First-principles data

PBE predicts that the (001) TiSiGe surface [P2/c, No. 13] (9.0 Å thick film) (remark: doubtful: it includes the strain energy of another functional's geometry) has a surface formation energy of 1.58 J/m².

PBE gives the (100) surface of RuCoSi2 [P21] (13.7 Å film) a net magnetic moment μ of 0.08 Bohr magnetons per atom.

PET-OMAD-S+D3(BJ) (machine-learned potential) predicts that AsI$_3$ [R$\bar{3}$, No. 148] has a C44 of 10.81 GPa and a VRH Poisson's ratio of 0.246.

PBEsol predicts that the (100) ZrTiO$_4$ surface [C2/m, No. 12] (18.2 Å thick film) has a conduction band minimum below the vacuum level of 3.78 eV.

r2SCAN gives a nanosheet of ZnTiAs$_2$S$_8$ [C2, No. 5] (1 layer thick) (remark: doubtful: it includes the strain energy of another functional's geometry) an E$_f$ of -0.47 eV/atom.

HSE06@PBE gives the (11$\bar{2}$0) HgMgTe$_2$ surface [R3m, No. 160] (4.6 Å thick film) an ionization energy of 5.90 eV.

r2SCAN predicts that Ga4GeS8 [C2/m] has a calculated lowest direct band-gap energy E$_{dir}$ of 1.118 eV.

PBE+D3(BJ) predicts that a sheet of Hf3SSe5 [Cm] (1 layer) has a conduction band minimum below the vacuum level of 4.97 eV.

LDA predicts that the neutral oxygen vacancy in ReO3-type WO$_3$ (32-atom supercell) has a calculated width of the largest electronic gap close to E$_F$ of 0.541 eV and a calculated energy gap between occupied and unoccupied states of 0.000 eV. As measured, undoped WO3 (monoclinic) has a band gap of 2.6 eV (approximate value).

PBE gives the (100) Sr$_2$TiSnO$_6$ surface [I4/m, No. 87] (8.5 Å thick film) a calculated lowest direct band-gap energy E$_{dir}$ of 2.410 eV.

rev-vdW-DF2 gives the neutral lead vacancy in PbSnZnSe$_3$ [P3m1, No. 156] (24-atom supercell, elemental reference states) an energy of formation of 0.96 eV.

PW91 gives Mg$_2$InGa$_3$O$_8$ [R$\bar{3}$m, No. 166] an E$_f$ of -2.17 eV/atom.

LDA predicts that CsRbSnBr$_6$ [F$\bar{4}$3m, No. 216] has an E$_f$ of -1.58 eV/atom.

PBE0@PBE predicts that the (110) H$_4$NBr surface [P$\bar{4}$3m, No. 215] (14.0 Å thick film) has a calculated lowest direct band-gap energy E$_{dir}$ of 5.689 eV.

HSE06 gives the neutral scandium vacancy in a sheet of GeBiScTe$_4$ (28-atom supercell) (remark: doubtful: the cell, or its vacuum, may be too small for this result) an ionization energy of 5.66 eV.

PET-MAD-S 1.6 (machine-learned potential) predicts that the (100) Ga$_4$AlSb$_5$ surface [Imm2, No. 44] (6.5 Å thick film) has a surface formation energy of 0.61 J/m².

PET-MAD-S 1.6 (machine-learned potential) gives the (11$\bar{2}$0) WC-type TaC surface (7.6 Å thick film) a surface formation energy of 2.83 J/m². Experiment gives TaC (phase not stated) a mean surface energy of 1.29 J/m² (1373 K).

HSE06 predicts that 9R-ZnS has a calculated E$_{gap}$ of 3.52 eV. Experimentally, ZnS (phase not stated) has a band gap of 3.6 eV (bulk).

HSE06@PBE gives a nanosheet of InGaS$_2$ [R3m, No. 160] (2 layers thick) (remark: doubtful) an ionization energy of 6.82 eV.

AM05 gives the (100) PbFBr surface [P4/nmm, No. 129] (4.1 Å thick film) (remark: doubtful: it includes the strain energy of another functional's geometry) a surface formation energy of 0.09 J/m².

PBEsol predicts that a (110) slab of AlP (around 10 angstroms thick, outermost phosphorus swapped out for nitrogen) has an ionization energy of 4.78 eV.

LDA gives AlGa$_2$As$_3$ [Cmc2$_1$, No. 36] (remark: doubtful: it includes the strain energy of another functional's geometry) an E$_f$ of -0.35 eV/atom.

r2SCAN gives the (001) eta-AuSn$_4$ surface [Ccce, No. 68] (6.5 Å thick film) a surface formation energy of 0.43 J/m².

WC predicts that the (111) cubic Cs$_2$ZrI$_6$ surface (13.3 Å thick film) (remark: doubtful: it includes the strain energy of another functional's geometry) has a surface formation energy of 0.04 J/m².